Calculations on ditantalum silicide (I4/mcm) with PBE yield a lowest q = 0 optical phonon frequency ν_opt (minus sign if imaginary) of 104.4 1/cm.